titanium nitride (Fm-3m, no. 225), random distribution of W on the Ti sublattice, 6% of Ti sites, equivalent to 2.9 per 100 total lattice sites by PBEsol → typical spacing from one tungsten atom to the closest other tungsten atom 4.55 Å, typical distance d(W–Ti) to the closest Ti atom 2.93 Å, typical distance d(W–N) to the closest N atom 2.12 Å, typical spacing from one titanium atom to the closest other titanium atom 2.96 Å, typical distance d(Ti–N) to the closest N atom 2.10 Å, typical spacing from one nitrogen atom to the closest other nitrogen atom 2.96 Å